Computed values

We ran GGA-PBEsol on Ca5OS4 (I4/mmm) and found that its effective mass of electrons is 0.43 m0.

We ran GGA-PBEsol on Cl2 K1 Na1 (P-3m1) and found that its effective mass of electrons is 0.42 m0.

When In2GaAlO6 (R3) is calculated with revPBE, the effective mass of electrons is 0.24 m0.

We ran r²SCAN on Al2PAs (P3m1) and found that its effective mass of electrons is 0.36 m0.

We ran optB88-vdW on alpha-Bi2SeO5 and found that its effective mass of electrons is 0.62 m0.

When H2 Li2 O5 Se1 (P2_1) is calculated with SCAN, the effective mass of electrons is 0.75 m0.

When MgCdSn2O4 (P4mm) is calculated with r²SCAN, the effective mass of electrons is 0.52 m0.

When a two-dimensional (2D) nanosheet of Mo1 S2 Se2 W1 (+2.25% biaxial strain in its plane) is calculated with r²SCAN, the effective mass of electrons is 0.36 m0.

We ran DFT-LDA on B1 F4 Rb1 (P4/mbm) (remark: doubtful: it relaxed to a cell whose proportions differ from the given one's by over 8%) and found that its effective mass of electrons is 0.52 m0.

When Li2ZrSeO6 (R3) is calculated with r²SCAN, the effective mass of electrons is 0.81 m0.

When Al1 Ga1 Li2 O4 (C2/m) is calculated with GGA-PBEsol, the effective mass of electrons is 0.47 m0.

When Br1 Cl3 Cs2 Rb2 (P4mm) is calculated with GGA-PBE, the effective mass of electrons is 0.36 m0.

When Rb12IClBr10 (C2/m) (at 3 GPa) is calculated with r²SCAN, the effective mass of electrons is 0.31 m0.

When AgHgAsS3 (Cc) (+1% biaxial strain in the (001) plane, other dimensions held) is calculated with mBJ, the effective mass of electrons is 0.55 m0.

We ran GGA-PBEsol on Hf4 Mg3 O12 Sn1 (Im-3) and found that its effective mass of electrons is 1.00 m0.

When Mg1 O4 Sn1 Zn2 (P-42m) (at 8 GPa) is calculated with WC, the effective mass of electrons is 0.39 m0.

In the lab, unstrained Al1 As1 (F-43m) shows an electron mass of 0.71 m_e (density-of-states, X minimum). We ran PBE+D3(BJ) on Al1 As1 (+2.4% uniaxial strain along [001]) and found that its effective mass of electrons is 0.44 m0.

When Cd3 Mg1 S2 Se2 (Amm2) (+2.4% biaxial strain in the (010) plane) is calculated with PBE+D3(BJ), the effective mass of electrons is 0.12 m0.

We ran GGA-PBEsol on Al2 Ga1 In1 N4 (P3m1) (+1% uniaxial strain along [1-100]) and found that its effective mass of electrons is 0.20 m0.

We ran PBE+D3(BJ) on Al1 As1 Ga1 P1 (Pmm2) (-1.2% biaxial strain in the (010) plane) and found that its effective mass of electrons is 0.36 m0.

When Ga1 N4 Sc2 Y1 (P4/mmm) (-0.75% biaxial strain in the (001) plane) is calculated with GGA-PBE (remark: doubtful: the gap is so narrow that the bands may be inverted), the effective mass of electrons is 0.21 m0.

When ferroelectric LiNbO3 (-3% uniaxial strain along [1-100]) is calculated with GGA-PBEsol, the effective mass of electrons is 1.11 m0.

When N2 S1 Zr2 (P6_3/mmc) (+0.75% shear strain between [1-100] and [11-20]) is calculated with GGA-PBEsol, the effective mass of electrons is 0.42 m0.

We ran GGA-PBEsol on As5 Ga6 P1 (P3m1) (-1.2% biaxial strain in the (10-10) plane) and found that its effective mass of electrons is 0.14 m0.